amorphous In-Ga-Zn oxide (In:Ga:Zn = 1:4:1), O atom (bonded to 1 In and 2 Ga; 2.83 Å from the defect) at an O vacancy (charge +2; the missing O was bonded to 1 In, 2 Ga and 1 Zn; nearest metals Ga at 1.9 Å, Zn at 2.2 Å, In at 2.3 Å, Ga at 2.4 Å and Ga at 3.5 Å); DFT (r2SCAN) (remark: such values missed their lab check; a learned potential made the glass; includes a lasting rearrangement of the glass); ¹⁷O quadrupolar coupling constant C_Q: 5.54 MHz; EFG tensor asymmetry: 0.52
tetragonal NbAl3 [I4/mmm], vacancy-mediated migration of Be, substitutional on the Al site, paired with V_Al; PBEsol on r2SCAN geometries (remark: the same calculation in r2SCAN missed its lab check); Q at fixed vacancy concentration: 1.29 eV
an O vacancy in amorphous In-Al-Zn oxide (In:Al:Zn = 3:1:2); HSE06 (relaxed in HSE06) (remark: a learned potential made the glass; probably too shallow; leaves out levels buried in the valence band; some of its traps are shallow in r2SCAN, and may ionise in a larger cell); standard deviation across sites of the occupied Kohn–Sham defect state energy, in the 0 charge state: 0.43 eV
bare Co(0001), surface Co atom (bonded to H and 9 Co, and to N of the adsorbate; 0.2 Å above the adsorbate-free surface's top heavy atom) beside the adsorbed product of the step NMe2* → MeN=CH2* + H* (earlier: NMe2 is adsorbed alone), coverage 1.19 per nm²; RPBE ΔSCF on r2SCAN+rVV10 geometries (remark: its lab check passed, but had no case like this; the product may have lower forms; about the mean of a spin-split line); XPS chemical shift of Co 2p3/2 from the substrate component: -0.07 eV
CH3N(CH3)CH2CH2NCH2 adsorbed on Al-terminated NiAl(100); rev-vdW-DF2 (remark: this method missed its lab check); surface binding energy of the adsorbate, Eb (negative if bound): -3.41 eV; reaction energy to form it from the gases CH4, NH3 and H2: 2.78 eV
cleavage of the Ga–N bond by aqueous F⁻ in the Ga(NH2)2(NH3)-NHGa(NH2)2(NH3) cluster model of GaN, microsolvated by 3 extra waters, 1 mol/L etchant, metal binds the entering ligand first; B3LYP-D4/C-PCM (remark: this method missed its lab check; the metal has fewer neighbors than in many solids, so may react far more easily than its film; the metal may hold too few waters; ωB97M-V's barriers on metals are below measured ones; forms with a further bridge, which can be much lower, were left out); free energy difference at 25 °C between the two points that fix the ωB97M-V barrier (upper minus lower): 60.4 kJ mol⁻¹
pristine platinum (111) substrate, surface Pt atom (bonded to 9 Pt, and to C of the adsorbate; 0.1 Å above the adsorbate-free surface's top heavy atom; one of 2 alike) beside intact adsorbed acetylacetone (enol), adsorbate coverage of 0.94 per nm²; r2SCAN ΔSCF on r2SCAN+rVV10 geometries (remark: its lab check passed, but had no case like this); BE(Pt 4f7/2) relative to the Fermi edge with single-line experimental calibration: 71.34 eV; XPS chemical shift of Pt 4f7/2 from the substrate component: 0.28 eV; initial-state part of BE(Pt 4f7/2) − BE(substrate Pt 4f7/2): -0.15 eV; Pt 4f7/2 final-state shift vs. the substrate line: 0.43 eV
glassy In2O3, O atom (bonded to 3 In; 3.62 Å from the defect) at an O vacancy holding one H (charge +1; as H on metal; the missing O was bonded to 4 In; nearest metals In at 2.3 Å, In at 2.4 Å, In at 2.5 Å, In at 2.6 Å and In at 3.5 Å); DFT (r2SCAN) (remark: not checked against measurements; a learned potential made the glass; without the cell's charged background, about 0.2 eV higher per unit of positive charge; with the core hole its sign may differ); initial-state chemical shift of the O 1s binding energy from its mean in the defect-free film: -0.14 eV; initial-state contribution to the O 1s binding energy shift, referenced to the same atom with no defect present: 0.06 eV
reaction HCl* → Cl* + H* on Si-terminated MnP-type RhSi(011) (axes b < a < c) precovered with 8.8 Cl per nm², 1.58 nm² surface supercell; harmonic transition-state theory on rev-vdW-DF2 (remark: this method missed its lab check on clean surfaces' barriers; the saddle has no imaginary mode on a rigid slab; any barrier to entering the layer is left out); log10 of the reactive sticking probability at 300 °C, assuming no blocking by the layer: -5.4
initially clean Al(110) surface with O at a coverage of 6.7 × 10¹⁴ cm⁻², recoil ejection of O from the surface, outermost O atom with 2 O-Al bonds to the surface, recoil along the outward surface normal, 0.90 nm² cell, 0 K; DFT (r2SCAN) (remark: this method missed its lab check on differences between elements' cohesive energies); energy to remove a neutral O atom to infinity without relaxation: 8.64 eV
Si(100)-(2×1):H, one H per surface dimer atom, reaction Si-H* + FeCp2 → Si-Fe(C5H5)* + CpH (ligand exchange on a hydrogen-ended surface), surface cell area 1.18 nm²; r2SCAN+rVV10 (remark: not checked against measurements); pre-reaction adsorption energy, negative when bound: -0.52 eV; product-complex energy relative to the separated reactants (products adsorbed, not yet desorbed): 1.45 eV
low-cristobalite SiO2(101) (single-silanol coverage: 4.9 nm⁻²), band of the rock of CH3 bonded to N (mixed with the antisymmetric deformation of CH3 bonded to N; the highest in wavenumber of 3 such; one mode per cell) at the reacting site before the step O-Hf(C5H5)(NMe2)(OH)* + H2O → O-Hf(C5H5)(OH)2* + HNMe2 (earlier: HfCp(NMe2)3 binds at O-H and loses NMe2 as HNMe2, then H2O replaces the grafted group's NMe2 with OH, releasing HNMe2), 1.6 nm² supercell; DFT (PBEsol) (remark: not checked against measurements; rough, from few k-points); integrated IR absorption intensity per cell, summed over both in-plane polarisations: 26 km/mol
polar o-Hf0.5Zr0.5O2 co-doped on the cation sublattice with Al (12.5%) and W (6.25%), zero stress, single Hf13Zr13Al4W2O64 SQS cell, homogeneous polarization switching with polar and spacer layers interchanged; r2SCAN+rVV10 (remark: another path to the same state is lower); volume per cation site (TS): 34.16 Å³; computed Eg (at the transition state): 3.05 eV
a-In-Zn-O (cation ratio In:Zn = 2:1), O atom (neighbours In at 2.21 Å (which has 5 O), In at 2.29 Å (5 O), In at 2.31 Å (5 O), In at 2.39 Å (5 O); 1.84 Å from the defect) at an O vacancy (charge +2; the missing O was bonded to 4 In and 1 Zn; nearest metals In at 2.3 Å, In at 2.3 Å, Zn at 2.4 Å, In at 2.4 Å and In at 2.5 Å); HSE06 on r2SCAN geometries (remark: such values missed their lab check; a learned potential made the glass); ¹⁷O quadrupolar coupling constant C_Q: -1.77 MHz; EFG tensor asymmetry: 0.75
reaction Ti(CH3C(CH3)O)* → Ti* + CH3C(CH3)O* on Si/Ti-terminated C54-TiSi2(131) (axes a < b < c); RPBE//rev-vdW-DF2 (remark: this method puts whole depositions too far uphill); reaction energy relative to isolated adsorbed species, without coadsorbate interactions: 0.94 eV
amorphous Al2O3 with 7.2 OH per nm², C atom (bonded to 3 H and N; one of 10 alike) of intact adsorbed Ta(NMe2)5, coverage 0.45 per nm²; HSE06 ΔSCF on r2SCAN+rVV10 geometries (remark: its lab check passed, but had no case like this; one small patch, and a learned potential made the glass; the surface is metastable, as it has a lower form; partly dissociated, with a bond stretched by over 18%; at best metastable, as a reacted form is lower; a bond of the surface opens); EB(C 1s) (adsorbate-free surface E_vac = 0, calibrated to one experimental line): 290.32 eV
alpha-BeO, B_Be, M_tot = 1 μ_B at q = -2, M_tot = 0 μ_B at q = -3, metastable state at q = -3; DD-r2SCAN (remark: it has rearranged away from the named sites; one charge is never the lowest (negative U); such values missed their lab check); lattice relaxation energy in charge state -2, starting from the relaxed structure of charge state -3: 2.48 eV; Huang–Rhys factor on the q = -2 potential energy surface, starting from the q = -3 structure: 41; effective phonon energy ħΩ in charge state -2, along the -2/-3 configuration coordinate: 55 meV; lattice relaxation energy in charge state -3, starting from the relaxed structure of charge state -2: 2.02 eV; Huang–Rhys factor on the q = -3 potential energy surface, starting from the q = -2 structure: 36; effective phonon energy ħΩ in charge state -3, along the -2/-3 configuration coordinate: 49 meV
a regular Si-Si bond with added OH near the interface of Si4O5N2 on Si(001), 1.0 Å into the Si from interface 1; HISS (remark: one site in one model; a lower structure may be missing; not checked against measurements); binding energy (bound if positive) w.r.t. the free OH radical, p-type limit with EF at the VBM of Si: 4.77 eV; E_bind (gas-phase OH radical reference, >0 = bound), EF at midgap of Si: 4.06 eV
bare anatase TiO2(101), ordered monolayer of the phosphonic acid C12H24F3O3P (R-PO(OH)2 → RPO3H* + H*, R = 12,12,12-trifluorododecyl, H* on a surface anion), 2.58 molecules per nm², 1 per cell; BEEF-vdW on rev-vdW-DF2 geometries (remark: not checked against measurements); ΔE_rxn per molecule (vs uncoated surface + gas, negative if favourable): -2.55 eV
2nd intermediate of H3PO4 with H3O⁺ cleaving the Si–N bond of Si(OH)F2–NHSiH3 (cluster model, silicon nitride) in aqueous solution, 3 further explicit waters, etchant at 1 mol/L, its parts already together, associative path; at this point: adduct; ωB97M-V/SMD//B3LYP-D4; Wiberg bond index (WBI) for the Si-N bond to the departing group: 0.45; IAO charge on the central Si atom: 1.96 e; charge of the departing N atom in the intrinsic atomic orbital basis: -0.95 e
a-In–Ga–Zn–O with cation ratio In:Ga:Zn = 1:2:1, In atom (bonded to 6 O; to 5 O without the defect; 3.92 Å from the defect) at an O vacancy with one H 2.3 Å away (charge -1; as H on metal; the missing O was bonded to 1 In, 2 Ga and 1 Zn; the metals nearest to the vacant site are Ga at 1.6 Å, In at 1.7 Å, Ga at 2.5 Å, Zn at 2.6 Å and In at 3.7 Å); HSE06 on r2SCAN geometries (remark: such values missed their lab check, which had only other elements; a learned potential made the glass; metals trap two of the electrons, and in HSE06 such forms are almost never as stable as charge +1); ¹¹⁵In nuclear quadrupole coupling constant (C_Q): 316 MHz
Al3O3N with an amorphous structure, one triplet O2 molecule, guest stationary in the most stable position of one cell, its centre 2.13 Å from the nearest atom of the empty glass, nearest guest–host pair O–Al at 2.28 Å; r2SCAN+rVV10 (remark: a learned potential made the glass; bonds of the glass change; the search can miss sites where the gas takes an electron or reacts; the gas is partly an ion, which semilocal DFT favours); total Bader charge of the molecule: -0.30 e; fraction of the gas-phase spin moment remaining localized on the molecule: 0.87; molecular bond length: 1.244 Å; max. atomic displ. (host atoms): 0.59 Å; energy cost of deforming the glass: 0.40 eV
AlN(0001), with three F for every four top Al atoms, after replacing 3.0 N per nm² by 3 F each, reaction N(surface) + 3 HF(g) → 3 F(surface) + NH3(g), 1.00 nm² cell; RPBE//r2SCAN+rVV10 (remark: not checked against measurements; a rebuilt layer, which a real surface needn't reach; the polar slab has an unscreened field); mean energy change of the reaction on going from zero to this coverage: -3.54 eV; mean energy change of the reaction on going from 2.0 nm⁻² to this coverage: -3.55 eV
wurtzite GaN, Al_Ga–H_i complex, μ_tot(q = 0) = 1 μB, μ_tot(q = -1) = 0 μB; HISS (remark: one charge is never the lowest (negative U); the pair isn't bound at some charges; this method missed its lab check); (0/-) acceptor level above the valence band: 2.26 eV; (0/-) acceptor level below the conduction band: 1.80 eV